We ran PBE0-D3(BJ)//ωB97X-D3(BJ) on the gas-phase silylation WH2Cp2 + SiHCl3 → WH(SiCl3)Cp2 + H2 (remark: not checked against measurements) and found that its H(products) − H(reactants) at 298 K is -74.0 kJ/mol.
We ran PBE0-D3(BJ)//ωB97X-D3(BJ) on the gas-phase reaction YCl3 + N2H4 → Y(NH2NH)Cl2 + HCl (remark: the same calculation in ωB97M-V missed its lab check on transition metals' reaction enthalpies) and found that its H(products) − H(reactants) at 298 K is 47.5 kJ/mol.